Task: estimate the DFT-r2SCAN result for the (100) surface of LuCoH3 in Cmcm (5.3 Å film).
Answer: net spin moment 0.28 μ_B/atom